| formula | symmetry | method | result |
|---|---|---|---|
| rhombohedral H₆Li₃MnNa | R3̄m, #166 | DFT (r2SCAN) | calculated least direct gap 1.02 eV |
| SnTeS4 | C2/m | r2SCAN+rVV10 | electron mass (along c) 0.32 m_e; electron mass (along b) 0.52 m_e; electron mass (normal to the bc plane) 1.1 m_e |
| monoclinic GaPSnSr₂ | P2₁/m, #11 | r2SCAN+rVV10 | nearest neighbours (Ga–P) 2.28 Å; nearest neighbours (Ga–Sn) 2.66 Å; nearest neighbours (Sr–P) 2.94 Å |
| rhombohedral InMg₃Sc₄ | R3̄m, #166 | DFT (r2SCAN) | interband ε2 (3 eV) 7.9; interband ε2 (5 eV) 8.3 |
| monoclinic I₄PbV | C2/m, #12 | hybrid DFT (HSE06) | calculated least direct gap 2.93 eV; calculated band gap with spin-orbit coupling 2.49 eV |
| trigonal Br₈Cs₃KZn₂ | P3̄m1, #164 | r2SCAN+rVV10 | hole mass (in the ab plane) 5.7 m_e; hole mass (along c) 16 m_e |
| triclinic Ba₈Ca₃O₂₄SrW₄ | P1̄, #2 | DFT (r2SCAN) | field gradient Vzz (Sr) 1.69 ×10²¹ V/m²; field gradient's asymmetry (Sr) 0.60; quadrupole coupling size (Sr) 12.5 MHz; highest NQR line (Sr) 2.02 MHz |
| HoRhIn | P-62m | DFT (r2SCAN) | formation energy -0.9 eV per atom |
| monoclinic InO₇P₂Rb | P2₁/c, #14 | DFT (r2SCAN) | gap slope with pressure 68.7 meV/GPa; calculated gap slope with log volume -3.52 eV; calculated least direct gap slope with log volume -3.02 eV; hydrostatic bulk modulus 51.3 GPa |
| tetragonal Ca₃CdS₄ | P4/mmm, #123 | DFT (r2SCAN) | electron density of states mass 0.37 m_e; effective density of conduction states at 300 K 5.7e+18 per cm³; distance to the next conduction band 0.58 eV; hole mass 0.60 m_e; hole density of states mass 2.2 m_e; effective density of valence states at 300 K 8.4e+19 per cm³ |
| triclinic C₁₂H₁₄O₁₆Zn₃ | P1̄, #2 | r2SCAN+rVV10 | electrons per atom (filled shells, O 2p) 4.8; band centre from the valence band top (filled shells, O 2p) -3.60 eV |
| orthorhombic In₂Mg₈Zn | Immm, #71 | DFT (r2SCAN) | mean Bader basin volume (Mg) 9.4 Å³; mean Bader basin volume (Zn) 50.8 Å³; mean Bader basin volume (In) 57.1 Å³ |